| crystal | space group | system | method | remark | ΔEf [eV] |
|---|---|---|---|---|---|
| Ag5Cu3 | P-4m2 | neutral Ag vacancy (site 3 of 4), Cu-rich limit, 32-atom supercell | SevenNet-0 (machine-learned potential) | - | 0.7 |
| CoGeO3 | C2/c | neutral Ge-on-Co antisite (site 2 of 2), 40-atom cell, from the pure elements | PBEsol | - | -0.2 |
| TiV3C2P2 | P3m1 | neutral N interstitial, 32-atom cell, from the pure elements | r²SCAN | - | 2.4 |
| FeNiSb6 | C2/m | neutral Sb vacancy (site 4 of 4), pure-element reservoirs, 32-atom supercell | PBEsol | - | 2.9 |
| Sc2HfTaC4 | P2/m | neutral Sc vacancy (site 1 of 2), pure-element reservoirs, 32-atom supercell | r²SCAN | - | 8.2 |
| ordered Cd0.5Zn0.5S0.8Se0.2 | Cm | neutral Zn vacancy (site 2 of 5), pure-element reservoirs, 40-atom supercell | r²SCAN | - | 4.5 |
| FeNiZn2 | P4mm | neutral Fe vacancy, 32-atom cell, from the pure elements | r²SCAN | - | 1.5 |
| Hf2Ni2Si3 | P2_1/m | neutral interstitial Ni, pure-element reservoirs, 28-atom supercell | MACE-MPA-0 (machine-learned potential) | - | 1.8 |
| ScHfPtPd | F-43m | neutral Pd vacancy, pure-element reservoirs, 32-atom supercell | PBEsol | - | 1.9 |
| CdInGaO4 | Cm | neutral In vacancy (6-fold site), pure-element reservoirs, 28-atom supercell | LDA | doubtful: it includes the strain energy of another functional's geometry | 8.1 |
| Y2Sc2CSb2 | I4/mmm | neutral Sb-on-Y antisite, 35-atom cell, from the pure elements | PET-OMAD-S (machine-learned potential) | - | 2.9 |
| Hf2Ti4In2C | I4/mmm | neutral In-on-Ti antisite, 36-atom cell, from the pure elements | PET-OMAD-S (machine-learned potential) | doubtful: it relaxed to a cell whose proportions differ from the given one's by over 8% | 1.1 |
| Sn5Ge7 | P2 | neutral Sn vacancy (site 2 of 4), Sn-rich limit, 24-atom supercell | PET-OMAD-S (machine-learned potential) | - | 2.2 |
| La6Ge3I5 | P-1 | neutral I vacancy (site 1 of 3), pure-element reservoirs, 28-atom supercell | r2SCAN+SOC | doubtful: it includes the strain energy of another functional's geometry | 3.9 |
| Sc2TiZnN | P4/mmm | neutral H in an interstitial position, pure-element reservoirs, 30-atom supercell | HSE06 | doubtful: it includes the strain energy of another functional's geometry | -0.3 |
| Hf6Zr2C3N5 | Cm | neutral N vacancy (site 1 of 5), pure-element reservoirs, 48-atom supercell | r²SCAN | - | 3.6 |
| La4AsTe3 | R-3m | neutral Te vacancy (site 1 of 2), pure-element reservoirs, 32-atom supercell | PBEsol | - | 4.1 |
| TiMoPd6 | Pmm2 | neutral Mo-on-Ti antisite, 32-atom cell, from the pure elements | PBEsol | - | 2.2 |
| Mg4RhCu3 | P4/mmm | neutral Mg antisite on the Cu site (site 3 of 3), pure-element reservoirs, 32-atom supercell | PET-MAD-S 1.6 (machine-learned potential) | - | 0.8 |
| Mg6CrMnO8 | P4/mmm | neutral interstitial O, pure-element reservoirs, 32-atom supercell | LDA | doubtful: it includes the strain energy of another functional's geometry | -2.9 |
| Sr2Pt3AuSi4 | P-4m2 | neutral Pt antisite on the Au site, pure-element reservoirs, 40-atom supercell | PBEsol | - | -1.0 |
| Hf3Si | I4/mmm | neutral Hf vacancy (site 1 of 2), Hf-rich limit, 36-atom supercell | vdW-DF-C09 | doubtful: it includes the strain energy of another functional's geometry | 1.8 |
| K3Cu3P2 | R-3m | neutral Cu-on-P antisite, 32-atom cell, from the pure elements | HSE06 | doubtful: it includes the strain energy of another functional's geometry | 3.7 |
| RbPS3 | Immm | neutral S vacancy (3-fold site), 40-atom cell, from the pure elements | HSE06 | - | 0.9 |
| Mg4Pd3In | P4/mmm | neutral Mg-on-In antisite, 32-atom cell, from the pure elements | PBEsol | - | 0.2 |
| Y2FeCo3Si4 | P-4m2 | neutral Si vacancy (next to 2 Co, 2 Fe and 1 Si), 40-atom cell, from the pure elements | PBEsol | - | 4.2 |
| Ta3MoS6Se2 | Imm2 | neutral Ta vacancy (next to 4 S and 2 Se), 24-atom cell, from the pure elements | SOGGA | doubtful: it includes the strain energy of another functional's geometry | 6.2 |
| Rb3K2AuBi2 | R-3m | neutral Au vacancy, 32-atom cell, from the pure elements | TM | doubtful: it includes the strain energy of another functional's geometry | 1.0 |
| HfPdCu | P4/nmm | neutral Pd antisite on the Hf site, pure-element reservoirs, 24-atom supercell | PBEsol | - | 1.8 |
| Ba3Sc2Cu2O5S2 | I4/mmm | neutral Sc antisite on the Cu site, pure-element reservoirs, 28-atom supercell | PBEsol | - | 0.0 |
| BaPtIrGe2 | I-4m2 | neutral interstitial Ir, pure-element reservoirs, 25-atom supercell | MACE-MPA-0 (machine-learned potential) | - | 1.7 |
| YSc6InN8 | P4/mmm | neutral Sc vacancy (site 3 of 3), pure-element reservoirs, 32-atom supercell | PBEsol | doubtful | 9.5 |